Calculated properties

Q: What does AK13 give for SnMnSr$_{2}$O$_{6}$ (I4/m, no. 87) (+2.4% biaxial strain in the (001) plane)?
A: The highest spin moment of any atom is 2.927 μB.